First-principles data

Q: What does r²SCAN+rVV10 give for non-crystalline 38.3CaO·18.5Al2O3·36.8SiO2·6.5MgO (remark: a learned potential made the glass; this method failed its lab check; its conductivities tend to be low)?
A: The thermal conductivity at 300 K from Allen-Feldman theory is 0.955 W/m·K and the thermal diffusivity D at T = 300 K is 0.448 mm²/s.

Q: What does r²SCAN+rVV10 give for non-crystalline (La2O3)0.455(HfO2)0.507(Ta2O5)0.037 (remark: a learned potential made the glass; this method failed its lab check; its conductivities tend to be low)?
A: The thermal conductivity at 300 K from Allen-Feldman theory is 0.766 W/m·K and the thermal diffusivity D at T = 300 K is 0.335 mm²/s.

Q: What does r²SCAN+rVV10 give for amorphous Al58Mg21Ti21 oxide (remark: a learned potential made the glass; this method failed its lab check; its conductivities tend to be low)?
A: The thermal conductivity at 300 K from Allen-Feldman theory is 1.39 W/m·K and the thermal diffusivity D at T = 300 K is 0.555 mm²/s.

Q: What does r²SCAN+rVV10 give for non-crystalline Si17Te70Se13 (at.%) (remark: a learned potential made the glass; this method failed its lab check; its conductivities tend to be low)?
A: The thermal conductivity at 300 K from Allen-Feldman theory is 0.118 W/m·K and the thermal diffusivity D at T = 300 K is 0.107 mm²/s.

Task: estimate the r²SCAN+rVV10 result for non-crystalline Si0.95Al0.05O0.067N1.272 (remark: a learned potential made the glass; this method failed its lab check; its conductivities tend to be low).
Answer: thermal conductivity at 300 K from Allen-Feldman theory 1.48 W/m·K and thermal diffusivity D at T = 300 K 0.707 mm²/s

Q: What does r²SCAN+rVV10 give for non-crystalline Sn6Ge21Te38Se35 (at.%) (remark: a learned potential made the glass; this method failed its lab check; its conductivities tend to be low)?
A: The thermal conductivity at 300 K from Allen-Feldman theory is 0.127 W/m·K and the thermal diffusivity D at T = 300 K is 0.106 mm²/s.

Q: What does r²SCAN+rVV10 give for non-crystalline La0.95Sc0.05O1.11N0.26 (remark: a learned potential made the glass; this method failed its lab check; its conductivities tend to be low)?
A: The thermal conductivity at 300 K from Allen-Feldman theory is 0.691 W/m·K and the thermal diffusivity D at T = 300 K is 0.352 mm²/s.

Q: What does r²SCAN+rVV10 give for non-crystalline (ZnO)0.66(SiO2)0.26(WO3)0.08 (remark: a learned potential made the glass; this method failed its lab check; its conductivities tend to be low)?
A: The thermal conductivity at 300 K from Allen-Feldman theory is 0.603 W/m·K and the thermal diffusivity D at T = 300 K is 0.258 mm²/s.

Task: estimate the r²SCAN+rVV10 result for non-crystalline (HfO2)0.431(Ta2O5)0.198(SiO2)0.371 (remark: a learned potential made the glass; this method failed its lab check; its conductivities tend to be low).
Answer: thermal conductivity at 300 K from Allen-Feldman theory 0.618 W/m·K and thermal diffusivity D at T = 300 K 0.292 mm²/s

Task: estimate the r²SCAN+rVV10 result for non-crystalline (HfO2)0.484(ZrO2)0.418(Y2O3)0.099 (remark: a learned potential made the glass; this method failed its lab check; its conductivities tend to be low).
Answer: thermal conductivity at 300 K from Allen-Feldman theory 0.905 W/m·K and thermal diffusivity D at T = 300 K 0.360 mm²/s

Q: What does r²SCAN+rVV10 give for non-crystalline Al0.55Hf0.24Si0.21O1.089N0.424 (remark: a learned potential made the glass; this method failed its lab check; its conductivities tend to be low)?
A: The thermal conductivity at 300 K from Allen-Feldman theory is 0.920 W/m·K and the thermal diffusivity D at T = 300 K is 0.403 mm²/s.

Q: What does r²SCAN+rVV10 give for non-crystalline Si16Sb12Te49S23 (at.%) (remark: a learned potential made the glass; this method failed its lab check; its conductivities tend to be low)?
A: The thermal conductivity at 300 K from Allen-Feldman theory is 0.118 W/m·K and the thermal diffusivity D at T = 300 K is 0.105 mm²/s.

Q: What does r²SCAN+rVV10 give for non-crystalline (SiO2)0.387(La2O3)0.075(TeO2)0.538 (remark: a learned potential made the glass; this method failed its lab check; its conductivities tend to be low)?
A: The thermal conductivity at 300 K from Allen-Feldman theory is 0.523 W/m·K and the thermal diffusivity D at T = 300 K is 0.267 mm²/s.

Q: What does r²SCAN+rVV10 give for non-crystalline In12Ge38Te50 (at.%) (remark: a learned potential made the glass; this method failed its lab check; its conductivities tend to be low)?
A: The thermal conductivity at 300 K from Allen-Feldman theory is 0.164 W/m·K and the thermal diffusivity D at T = 300 K is 0.126 mm²/s.

Q: What does r²SCAN+rVV10 give for amorphous Ti54Nb40Hf6 oxide (remark: a learned potential made the glass; this method failed its lab check; its conductivities tend to be low)?
A: The thermal conductivity at 300 K from Allen-Feldman theory is 0.988 W/m·K and the thermal diffusivity D at T = 300 K is 0.405 mm²/s.

Q: What does r²SCAN+rVV10 give for amorphous Ge45Te55 (remark: a learned potential made the glass; this method failed its lab check; its conductivities tend to be low)?
A: The thermal conductivity at 300 K from Allen-Feldman theory is 0.171 W/m·K and the thermal diffusivity D at T = 300 K is 0.131 mm²/s.